Computed values

Calculations on Ca2Ag3Au in Cm with r²SCAN yield an unscreened plasma energy of the conduction electrons of 5.01 eV, a smallest principal value of unscreened ħω_p of 4.46 eV, an energy of the lowest plasmon mode of 8.49 eV, a −Re(ε)/Im(ε) at a wavelength of 633 nm of 0.69, a solar absorptance α_s (opaque) of 31 % and a daylight transmission at 10 nm thickness of 34 %.
Calculations on VMnCoIr in Pmmm with r²SCAN yield an unscreened plasma energy of the conduction electrons of 4.14 eV, a smallest principal value of unscreened ħω_p of 3.53 eV, an energy of the lowest plasmon mode of 14.62 eV, a solar absorptance α_s (opaque) of 41 %, a daylight transmission at 10 nm thickness of 14 % and a hyperbolic bandwidth of 0.00 eV.
With r²SCAN, we obtain for Sr3Ag2Zn4 in C2/m an unscreened plasma energy of the conduction electrons of 4.74 eV, a smallest principal value of unscreened ħω_p of 3.88 eV, an energy of the lowest plasmon mode of 8.95 eV, a −Re(ε)/Im(ε) at a wavelength of 633 nm of 1.4, a solar absorptance α_s (opaque) of 26 % and a daylight transmission at 10 nm thickness of 46 %.
Calculations on CoPdSn4 in R-3m with r²SCAN yield an unscreened plasma energy of the conduction electrons of 5.02 eV, a smallest principal value of unscreened ħω_p of 4.86 eV, an energy of the lowest plasmon mode of 14.45 eV, a −Re(ε)/Im(ε) at a wavelength of 633 nm of 0.23, a solar absorptance α_s (opaque) of 41 % and a daylight transmission at 10 nm thickness of 24 %.
With r²SCAN, we obtain for Mg2Rh4In2B in I4/mmm an unscreened plasma energy of the conduction electrons of 5.20 eV, a smallest principal value of unscreened ħω_p of 4.39 eV, an energy of the lowest plasmon mode of 14.48 eV, a −Re(ε)/Im(ε) at a wavelength of 633 nm of 0.14, a solar absorptance α_s (opaque) of 44 % and a daylight transmission at 10 nm thickness of 33 %.
Calculations on V2W3Mo in C2/m with r²SCAN yield an unscreened plasma energy of the conduction electrons of 6.18 eV, a smallest principal value of unscreened ħω_p of 5.68 eV, an energy of the lowest plasmon mode of 15.69 eV, a −Re(ε)/Im(ε) at a wavelength of 633 nm of 0.05, a solar absorptance α_s (opaque) of 36 % and a daylight transmission at 10 nm thickness of 18 %.
Calculations on Ni9SnSb2 in P4/mmm with r²SCAN yield an unscreened plasma energy of the conduction electrons of 3.35 eV, a smallest principal value of unscreened ħω_p of 3.02 eV, an energy of the lowest plasmon mode of 16.69 eV, a −Re(ε)/Im(ε) at a wavelength of 633 nm of 0.57, a solar absorptance α_s (opaque) of 39 % and a daylight transmission at 10 nm thickness of 28 %.
Calculations on Mg3Ag4In2 in P-3m1 with r²SCAN yield an unscreened plasma energy of the conduction electrons of 6.70 eV, a smallest principal value of unscreened ħω_p of 5.94 eV, an energy of the lowest plasmon mode of 10.56 eV, a −Re(ε)/Im(ε) at a wavelength of 633 nm of 0.21, a solar absorptance α_s (opaque) of 29 % and a daylight transmission at 10 nm thickness of 13 %.
Calculations on Ba2Cu5Zn5 in Pmmm with r²SCAN yield an unscreened plasma energy of the conduction electrons of 5.36 eV, a smallest principal value of unscreened ħω_p of 4.18 eV, an energy of the lowest plasmon mode of 10.08 eV, a −Re(ε)/Im(ε) at a wavelength of 633 nm of 0.92, a solar absorptance α_s (opaque) of 28 % and a daylight transmission at 10 nm thickness of 36 %.
With r²SCAN, we obtain for La2Ni3AuSn4 in P-4m2 an unscreened plasma energy of the conduction electrons of 4.46 eV, a smallest principal value of unscreened ħω_p of 3.99 eV, an energy of the lowest plasmon mode of 13.69 eV, a −Re(ε)/Im(ε) at a wavelength of 633 nm of 0.04, a solar absorptance α_s (opaque) of 45 % and a daylight transmission at 10 nm thickness of 33 %.
Calculations on Ag5PTe2Se4 in Amm2 with r2SCAN+rVV10 yield an unscreened plasma energy of the conduction electrons of 2.35 eV, a smallest principal value of unscreened ħω_p of 0.81 eV, an energy of the lowest plasmon mode of 14.60 eV, an onset of interband transitions of 0.47 eV, a solar absorptance α_s (opaque) of 66 % and a daylight transmission at 10 nm thickness of 44 %.
Calculations on GdPdAl in P-62m with r²SCAN yield an unscreened plasma energy of the conduction electrons of 3.53 eV, a smallest principal value of unscreened ħω_p of 2.88 eV, an energy of the lowest plasmon mode of 13.93 eV, a −Re(ε)/Im(ε) at a wavelength of 633 nm of 0.16, a solar absorptance α_s (opaque) of 42 % and a daylight transmission at 10 nm thickness of 30 %.
With r²SCAN, we obtain for Y3Pd3In2Sn in Amm2 an unscreened plasma energy of the conduction electrons of 3.61 eV, a smallest principal value of unscreened ħω_p of 2.56 eV, an energy of the lowest plasmon mode of 12.53 eV, a solar absorptance α_s (opaque) of 47 %, a daylight transmission at 10 nm thickness of 26 % and a hyperbolic bandwidth of 0.00 eV.
Calculations on MoMnCo in Imma with r²SCAN yield an unscreened plasma energy of the conduction electrons of 3.47 eV, a smallest principal value of unscreened ħω_p of 3.37 eV, an energy of the lowest plasmon mode of 9.99 eV, a solar absorptance α_s (opaque) of 36 %, a daylight transmission at 10 nm thickness of 11 % and a hyperbolic bandwidth of 0.00 eV.
With r²SCAN, we obtain for La4RuZn in C2/c an unscreened plasma energy of the conduction electrons of 1.93 eV, a smallest principal value of unscreened ħω_p of 1.73 eV, an energy of the lowest plasmon mode of 11.02 eV, a solar absorptance α_s (opaque) of 44 %, a daylight transmission at 10 nm thickness of 27 % and a hyperbolic bandwidth of 0.00 eV.
Calculations on CrMnPtZn in F-43m with r²SCAN yield an unscreened plasma energy of the conduction electrons of 5.09 eV, an energy of the lowest plasmon mode of 14.31 eV, a solar absorptance α_s (opaque) of 46 %, a daylight transmission at 10 nm thickness of 29 % and an interband ε_2 averaged over 800–2500 nm of 20.
With r²SCAN, we obtain for La3Pd4P4 in Immm an unscreened plasma energy of the conduction electrons of 2.47 eV, a smallest principal value of unscreened ħω_p of 1.13 eV, a solar absorptance α_s (opaque) of 55 %, a daylight transmission at 10 nm thickness of 35 % and an interband ε_2 averaged over 800–2500 nm of 23.
Calculations on BaCu3Rh4O12 in Im-3 with r2SCAN+U yield an unscreened plasma energy of the conduction electrons of 1.92 eV, an energy of the lowest plasmon mode of 21.65 eV, a solar absorptance α_s (opaque) of 67 %, a daylight transmission at 10 nm thickness of 40 % and an interband ε_2 averaged over 800–2500 nm of 6.6.
With r²SCAN, we obtain for RhPtGe2 in P2_1/m an unscreened plasma energy of the conduction electrons of 3.90 eV, a smallest principal value of unscreened ħω_p of 2.71 eV, an energy of the lowest plasmon mode of 19.33 eV, a solar absorptance α_s (opaque) of 50 %, a daylight transmission at 10 nm thickness of 21 % and a hyperbolic bandwidth of 0.12 eV.
With r²SCAN, we obtain for YScPtGa in Amm2 an unscreened plasma energy of the conduction electrons of 3.26 eV, a smallest principal value of unscreened ħω_p of 2.12 eV, an energy of the lowest plasmon mode of 12.28 eV, a −Re(ε)/Im(ε) at a wavelength of 633 nm of 0.30, a solar absorptance α_s (opaque) of 42 % and a daylight transmission at 10 nm thickness of 33 %.
With r²SCAN, we obtain for CaMg2Al9 in R-3m an unscreened plasma energy of the conduction electrons of 6.20 eV, a smallest principal value of unscreened ħω_p of 5.94 eV, an energy of the lowest plasmon mode of 14.03 eV, a −Re(ε)/Im(ε) at a wavelength of 633 nm of 0.95, a solar absorptance α_s (opaque) of 19 % and a daylight transmission at 10 nm thickness of 13 %.
With r2SCAN+rVV10, we obtain for Cu7As in Pmmn an unscreened plasma energy of the conduction electrons of 6.17 eV, a smallest principal value of unscreened ħω_p of 3.49 eV, an energy of the lowest plasmon mode of 12.03 eV, a −Re(ε)/Im(ε) at a wavelength of 633 nm of 1.2, a solar absorptance α_s (opaque) of 23 % and a daylight transmission at 10 nm thickness of 35 %.
With r²SCAN, we obtain for Cu2RhSn in P4/mmm an unscreened plasma energy of the conduction electrons of 5.97 eV, a smallest principal value of unscreened ħω_p of 4.52 eV, an energy of the lowest plasmon mode of 15.42 eV, a −Re(ε)/Im(ε) at a wavelength of 633 nm of 0.22, a solar absorptance α_s (opaque) of 40 % and a daylight transmission at 10 nm thickness of 34 %.
With r²SCAN, we obtain for Zr2RuSi2 in C2/m an unscreened plasma energy of the conduction electrons of 2.64 eV, a smallest principal value of unscreened ħω_p of 2.27 eV, an energy of the lowest plasmon mode of 18.70 eV, a solar absorptance α_s (opaque) of 48 %, a daylight transmission at 10 nm thickness of 23 % and a hyperbolic bandwidth of 0.00 eV.
Calculations on BaIr2P2 in I4/mmm with r²SCAN yield an unscreened plasma energy of the conduction electrons of 4.31 eV, a smallest principal value of unscreened ħω_p of 4.11 eV, an energy of the lowest plasmon mode of 13.80 eV, a solar absorptance α_s (opaque) of 56 %, a daylight transmission at 10 nm thickness of 40 % and a hyperbolic bandwidth of 0.00 eV.
With r²SCAN, we obtain for VRhIr2 in Cmcm an unscreened plasma energy of the conduction electrons of 4.92 eV, a smallest principal value of unscreened ħω_p of 4.55 eV, a solar absorptance α_s (opaque) of 34 %, a daylight transmission at 10 nm thickness of 6 %, a hyperbolic bandwidth of 0.00 eV and an interband ε_2 averaged over 800–2500 nm of 43.
With r²SCAN, we obtain for CaLa3Mg4 in Pmmm an unscreened plasma energy of the conduction electrons of 2.38 eV, a smallest principal value of unscreened ħω_p of 1.99 eV, an energy of the lowest plasmon mode of 10.33 eV, a −Re(ε)/Im(ε) at a wavelength of 633 nm of 0.43, a solar absorptance α_s (opaque) of 38 % and a daylight transmission at 10 nm thickness of 30 %.
Calculations on MoNi6Cu in P4/mmm with r²SCAN yield an unscreened plasma energy of the conduction electrons of 2.79 eV, a smallest principal value of unscreened ħω_p of 2.16 eV, a −Re(ε)/Im(ε) at a wavelength of 633 nm of 0.34, a solar absorptance α_s (opaque) of 30 %, a daylight transmission at 10 nm thickness of 11 % and a hyperbolic bandwidth of 0.00 eV.
With r²SCAN, we obtain for La2GaSn2 in C2/m an unscreened plasma energy of the conduction electrons of 1.54 eV, a smallest principal value of unscreened ħω_p of 1.28 eV, an energy of the lowest plasmon mode of 12.95 eV, a solar absorptance α_s (opaque) of 49 %, a daylight transmission at 10 nm thickness of 23 % and a hyperbolic bandwidth of 0.00 eV.
Calculations on YScAu2 in P4/mmm with r²SCAN yield an unscreened plasma energy of the conduction electrons of 5.00 eV, a smallest principal value of unscreened ħω_p of 3.78 eV, an energy of the lowest plasmon mode of 11.60 eV, a −Re(ε)/Im(ε) at a wavelength of 633 nm of 0.52, a solar absorptance α_s (opaque) of 40 % and a daylight transmission at 10 nm thickness of 54 %.
With r²SCAN, we obtain for BaIn3Sn2 in C2/m an unscreened plasma energy of the conduction electrons of 3.36 eV, a smallest principal value of unscreened ħω_p of 2.33 eV, an energy of the lowest plasmon mode of 10.94 eV, a −Re(ε)/Im(ε) at a wavelength of 633 nm of 0.15, a solar absorptance α_s (opaque) of 38 % and a daylight transmission at 10 nm thickness of 17 %.
Calculations on Ba2Pt3 in Cmce with r²SCAN yield an unscreened plasma energy of the conduction electrons of 2.55 eV, a smallest principal value of unscreened ħω_p of 1.48 eV, an energy of the lowest plasmon mode of 10.28 eV, a solar absorptance α_s (opaque) of 54 %, a daylight transmission at 10 nm thickness of 32 % and a hyperbolic bandwidth of 0.00 eV.